We ran revPBE on Ag substituting for Ca (4-fold site) in Ca2Sn [Pnma] (1 in 16) and found that its substitution energy E_sub is 0.9 eV.
When substitutional N on the O site (6-fold site) in barium metatitanate [Cmm2] (under +2.4% of biaxial strain in the (110) plane, 1 in 18) is calculated with r²SCAN (remark: doubtful: it includes the strain energy of another functional's geometry), the substitution energy E_sub is 4.9 eV.